Simulation summary

crystal & space group & case & method & remark & result \\
\hline
Zr2Ni2GaSb & I-42d, no. 122 & electrons & r2SCAN+SOC & The undoped crystal's own electrons and holes change the coefficient by 10 μV/K or more up to 10¹⁸ per cm³ at 600 K and up to 10¹⁹ at 900 K, and the second set's often at heavier doping and lower temperature too. Those values hang on the gap, and on giving electrons and holes the same relaxation time. HSE06 gives these bands a gap of 0.71 eV & thermopower at room temperature for a doping level of 1e+18 cm⁻³ -576 μV K⁻¹; thermopower at room temperature for a doping level of 1e+19 cm⁻³ -379 μV K⁻¹; thermopower at room temperature for a doping level of 1e+20 cm⁻³ -192 μV K⁻¹; thermopower at room temperature for a doping level of 1e+21 cm⁻³ -51 μV K⁻¹ \\
RbOH & Cmc2_1, no. 36 & holes & r2SCAN+SOC & - & thermopower at room temperature for a doping level of 1e+18 cm⁻³ 672 μV K⁻¹; thermopower at room temperature for a doping level of 1e+19 cm⁻³ 474 μV K⁻¹; thermopower at room temperature for a doping level of 1e+20 cm⁻³ 277 μV K⁻¹; thermopower at room temperature for a doping level of 1e+21 cm⁻³ 96 μV K⁻¹ \\
Ca4Bi2O & I4/mmm, no. 139 & holes & HSE06+SOC & - & thermopower at room temperature for a doping level of 1e+18 cm⁻³ 378 μV K⁻¹; thermopower at room temperature for a doping level of 1e+19 cm⁻³ 192 μV K⁻¹; thermopower at room temperature for a doping level of 1e+20 cm⁻³ 61 μV K⁻¹ \\
Ag2CdSiS4 & Pmn2_1, no. 31 & holes & r2SCAN+SOC & - & thermopower at room temperature for a doping level of 1e+18 cm⁻³ 517 μV K⁻¹; thermopower at room temperature for a doping level of 1e+19 cm⁻³ 322 μV K⁻¹; thermopower at room temperature for a doping level of 1e+20 cm⁻³ 146 μV K⁻¹; thermopower at room temperature for a doping level of 1e+21 cm⁻³ 55 μV K⁻¹ \\
Sc2SiO4(CO3) & P-1, no. 2 & electrons & r2SCAN+SOC & - & thermopower at room temperature for a doping level of 1e+18 cm⁻³ -721 μV K⁻¹; thermopower at room temperature for a doping level of 1e+19 cm⁻³ -523 μV K⁻¹; thermopower at room temperature for a doping level of 1e+20 cm⁻³ -325 μV K⁻¹; thermopower at room temperature for a doping level of 1e+21 cm⁻³ -132 μV K⁻¹ \\
Ag2B2SeS3 & C2 & holes & r2SCAN+SOC & - & thermopower at room temperature for a doping level of 1e+18 cm⁻³ 519 μV K⁻¹; thermopower at room temperature for a doping level of 1e+19 cm⁻³ 330 μV K⁻¹; thermopower at room temperature for a doping level of 1e+20 cm⁻³ 192 μV K⁻¹; thermopower at room temperature for a doping level of 1e+21 cm⁻³ 102 μV K⁻¹ \\
Cu2MoO4 & Fd-3m, no. 227 & electrons & r2SCAN+SOC & The undoped crystal's own electrons and holes change the coefficient by 10 μV/K or more up to 10¹⁹ per cm³ at 900 K, and the second set's often at heavier doping and lower temperature too. Those values hang on the gap, and on giving electrons and holes the same relaxation time. r2SCAN usually makes a gap too narrow. HSE06 gives these bands a gap of 1.94 eV & thermopower at room temperature for a doping level of 1e+18 cm⁻³ -702 μV K⁻¹; thermopower at room temperature for a doping level of 1e+19 cm⁻³ -505 μV K⁻¹; thermopower at room temperature for a doping level of 1e+20 cm⁻³ -316 μV K⁻¹; thermopower at room temperature for a doping level of 1e+21 cm⁻³ -173 μV K⁻¹ \\
MoSeS & P-3m1, no. 164 & electrons & HSE06+SOC & - & thermopower at room temperature for a doping level of 1e+18 cm⁻³ -647 μV K⁻¹; thermopower at room temperature for a doping level of 1e+19 cm⁻³ -449 μV K⁻¹; thermopower at room temperature for a doping level of 1e+20 cm⁻³ -257 μV K⁻¹; thermopower at room temperature for a doping level of 1e+21 cm⁻³ -93 μV K⁻¹ \\
GaTaO4 & C2/m & holes & HSE06+SOC & - & thermopower at room temperature for a doping level of 1e+18 cm⁻³ 745 μV K⁻¹; thermopower at room temperature for a doping level of 1e+19 cm⁻³ 547 μV K⁻¹; thermopower at room temperature for a doping level of 1e+20 cm⁻³ 348 μV K⁻¹; thermopower at room temperature for a doping level of 1e+21 cm⁻³ 152 μV K⁻¹ \\
Sr4AsNTe & Cmcm, no. 63 & holes & HSE06+SOC & - & thermopower at room temperature for a doping level of 1e+18 cm⁻³ 454 μV K⁻¹; thermopower at room temperature for a doping level of 1e+19 cm⁻³ 269 μV K⁻¹; thermopower at room temperature for a doping level of 1e+20 cm⁻³ 122 μV K⁻¹; thermopower at room temperature for a doping level of 1e+21 cm⁻³ 36 μV K⁻¹ \\
Cs2SrV4O12 & P4/mmm, no. 123 & electrons & r2SCAN+SOC & - & thermopower at room temperature for a doping level of 1e+18 cm⁻³ -608 μV K⁻¹; thermopower at room temperature for a doping level of 1e+19 cm⁻³ -411 μV K⁻¹; thermopower at room temperature for a doping level of 1e+20 cm⁻³ -225 μV K⁻¹; thermopower at room temperature for a doping level of 1e+21 cm⁻³ -91 μV K⁻¹ \\
As5Te7I & Cm, no. 8 & holes & r2SCAN+SOC & The undoped crystal's own electrons and holes change the coefficient by 10 μV/K or more up to 10¹⁹ per cm³ at 600 K and up to 10²⁰ at 900 K, and the second set's often at heavier doping and lower temperature too. Those values, of which some even have their sign reversed, hang on the gap, and on giving electrons and holes the same relaxation time. r2SCAN usually makes a gap too narrow. HSE06 gives these bands a gap of 0.57 eV & thermopower at room temperature for a doping level of 1e+18 cm⁻³ 542 μV K⁻¹; thermopower at room temperature for a doping level of 1e+19 cm⁻³ 350 μV K⁻¹; thermopower at room temperature for a doping level of 1e+20 cm⁻³ 173 μV K⁻¹; thermopower at room temperature for a doping level of 1e+21 cm⁻³ 27 μV K⁻¹ \\